First-principles data

With TASK on r²SCAN geometries, we obtain for ZnTe (F-43m) with In replacing 1.56% of the Zn atoms (2.8×10²⁰ cm⁻³) (ordered doping with neutral centers, lattice parameters constrained to undoped r2SCAN+rVV10 values, excluding spin-orbit coupling) (remark: not checked against measurements) a calculated mean energy of the minority-spin In s level in the gap (above the valence band edge) of 2.62 eV, a calculated bottom of the minority-spin In s level in the gap (above the valence band edge) of 2.39 eV, a calculated top of the minority-spin In s level in the gap (above the valence band edge) of 2.67 eV, a filling of the minority-spin In s level in the gap of 0.0 % and a share on In of the minority-spin In s level in the gap of 35 %.